Simulation summary

ωB97M-V//ωB97X-D3(BJ) gives the gas-phase dissociative electron attachment e⁻ + SiH3(SMe) → SiH2(SMe)⁻ + H (remark: not checked against measurements) a thermochemical threshold at 0 K of 2.08 eV.

HSE06-D3(BJ)//r2SCAN+rVV10 predicts that the reaction O-H* + MoF6 → O-MoF5* + HF at a full inhibitor layer of bis(dimethylamino)dimethylsilane (bound by SiMe2(NMe2)2 + H* → SiC4H12N* + C2H7N; 2.1 per nm²), less one molecule per cell, on amorphous SiO2 surface bearing 4.1 OH groups per nm² (1.45 nm² supercell) (remark: not checked against measurements; one patch of a glass that a learned potential made; the reference layer relaxed to a lower form; the slab has a lower form) has a transition-state level, with the zero of energy at the separated reactants of 0.75 eV, a ΔEr for forming the adsorbed products from the non-interacting reactants of -0.24 eV and a ΔE_rxn (separated reactants → separated products) of 0.05 eV.

r²SCAN gives the asymmetric 94° grain boundary (-1 -2 1)/(-3 -2 5) in FeB-type TiSi a ΔV/A of 0.21 angstrom, a nearest-neighbor Si-Si distance (shortest) of 2.28 angstrom, a closest Si-Ti approach of 2.36 angstrom and a nearest-neighbor Ti-Ti distance (shortest) of 2.75 angstrom.

HSE06 ΔSCF on r2SCAN geometries predicts that an In atom (neighbours O at 2.07, 2.22, 2.27, 2.27 and 2.37 Å; H at 1.73 Å; nearest metal Zn at 2.90 Å; 1.73 Å from the defect) at an O vacancy holding one H (charge -1; as H on metal; the missing O was bonded to 3 In and 1 Zn; nearest metals In at 1.7 Å, Zn at 2.0 Å, Zn at 2.2 Å, Zn at 2.7 Å and Zn at 3.0 Å) in indium zinc oxide (amorphous, 1 In per 3 Zn) (remark: not checked against measurements; a learned potential made the glass; it may ionize in a larger cell; metals trap two of the electrons, and in HSE06 such forms are almost never as stable as charge +1; without the cell's charged background, about 0.2 eV higher per unit of positive charge) has an In 3d XPS binding energy shift vs. the mean over In atoms in the defect-free film of -0.24 eV.